crystal & symmetry & functional & energy advantage of parallel spin alignment over the best alternative arrangement [meV per magnetic atom] \\
\hline
Ti5SnN2 & Cmmm & r2SCAN & -28 \\
Hf7Ti2CdSn2 & P4/mmm & r2SCAN & -25 \\
Na2Fe2GeO6 & P43 & r2SCAN+U & -184 \\